Crystal, System, Theory, Adsorbate C–C bond length [Å], Adsorbate Al–H bond length [Å]
AlH2(Me-amd) adsorbed on Al/Ru-terminated RuAl(110), "Me-amd: N,N'-dimethylacetamidinate", rev-vdW-DF2, 1.50, 1.97